Simulation summary

We ran r2SCAN+rVV10 with HSE06 band edges on tetragonal BaTiO$_{3}$ (100) covered by PbSe (100) and found that its E$_{v}$(PbSe) - E$_{v}$(BaTiO$_{3}$) is 2.73 eV and its E$_{c}$(PbSe) - E$_{c}$(BaTiO$_{3}$) is -0.242 eV.

When GaAs (100) covered by K$_{2}$HgO$_{2}$ (001), fit 2 is calculated with r2SCAN+rVV10 with HSE06 band edges, the E$_{v}$(K$_{2}$HgO$_{2}$) - E$_{v}$(GaAs) is -2.93 eV and the E$_{c}$(K$_{2}$HgO$_{2}$) - E$_{c}$(GaAs) is -0.946 eV.

We ran r2SCAN+rVV10 on BaSnO$_{3}$ (100) with a SrSi$_{6}$N$_{8}$ (100) overlayer and found that its separation work is 2.08 J m-2, its shortest film–substrate distance is 1.65 angstrom and its interface dipole barrier is 2.19 eV.

When hexagonal GaN (10$\bar{1}$0) with a tetragonal ZrO$_{2}$ (101) overlayer, fit 2 is calculated with r2SCAN+rVV10, the separation work is 1.49 J m-2, the shortest film–substrate distance is 1.93 angstrom and the interface dipole barrier is -0.285 eV.

When cubic TaN (100) with a TiAlN$_{2}$ (001) [rock salt (100)] overlayer, fit 2 is calculated with r2SCAN+rVV10, the separation work is 1.96 J m-2, the shortest film–substrate distance is 2.01 angstrom and the Φ(TiAlN$_{2}$) − Φ(TaN) is -1.42 eV.

When a Ni$_{3}$Si (110) contact on Sr$_{2}$Nb$_{2}$O$_{7}$ (010) is calculated with r2SCAN+rVV10 with HSE06 band edges (remark: this method failed a lab check: a barrier's change between two metals on one substrate), the Φ$_{Bn}$ is 0.139 eV and the Φ$_{Bp}$ is 3.91 eV.

We ran r2SCAN on AlHf on top of a-HfO$_{2}$ (remark: a learned potential made the glass) and found that its metal work function after separation from the dielectric is 3.76 eV and its work of separation with slabs frozen at the interface geometry is 2.80 J m-2.

When a NiSi (001) contact on Ca$_{4}$As$_{2}$O (001) is calculated with r2SCAN+rVV10 with HSE06 band edges (remark: this method failed a lab check: a barrier's change between two metals on one substrate), the Φ$_{Bn}$ is 0.496 eV and the Φ$_{Bp}$ is 1.36 eV.